DFT results

| compound | symmetry | case | theory | remark | result |
|---|---|---|---|---|---|
| PdAl2 | Pnma | - | r2SCAN+D3(BJ) | - | DOS near EF (about ±0.4 eV) 0.206 states/eV per atom |
| Sc2InAlN4 | R3m | substitutional carbon impurity at the nitrogen site (next to 3 Al and 3 In), 1 out of 16 | r2SCAN+rVV10 | doubtful: the moment doesn't fit the electron count, so bands are partly filled on this k-mesh | net spin magnetisation per cell 0.792 μB; max. atomic spin moment ms 0.311 μB |
| Au3Al2 | R-3m | (10-11)-oriented surface, 10.5 Å thick film | LDA | doubtful: it includes the strain energy of another functional's geometry | surface energy per unit area 1.52 J/m^2 |
| Ta4AuC2As | P-6m2 | - | r2SCAN | - | cell parameter a 3.257 angstrom; unit-cell edge length c 12.62 angstrom; mass per unit volume 14.61 g/cm3; avg. NN distance rNN 2.334 angstrom; closest atom–atom distance 2.181 angstrom |
| Ag4SnSe5 | I4/m | (001)-oriented surface, 10.9 Å thick film | r2SCAN | - | DOS near EF (about ±0.2 eV) 0.424 states/eV per atom |
| SrCu2O2 | I41/amd | substitutional titanium impurity at the strontium site, 1 out of 6 | r2SCAN | - | mean dopant-site bond length (CN = 6) 2.021 angstrom; lattice volume change on a per-atom basis -1.692 % |
| HfGe2 | P6222 | (0001)-oriented surface, 11.6 Å thick film | LDA | doubtful | DOS near EF (about ±0.2 eV) 0.514 states/eV per atom |
| ZrNbMn4 | P-3m1 | (10-10)-oriented surface, 8.3 Å thick film | PBEsol+DMFT | - | largest screened d-shell local moment in the paramagnetic phase 3.693 μB; largest instantaneous d-shell magnetic moment 3.812 μB |
| NiV2S4 | C2/m | - | PBEsol | - | volume 14.0 A^3/atom |
| TlSe-type InGaSe2 | I4/mcm | (100) surface, 4.1 Å film | HSE06 | - | conduction band minimum below the vacuum level 5.35 eV |
| In6AsSb5 | P4mm | - | LDA | - | DOS near EF (about ±0.4 eV) 0.428 states/eV per atom |
| CdSn3Te4 | Pm-3m | - | MACE-MPA-0 (machine-learned potential) | - | enthalpy of formation -0.31 eV/atom |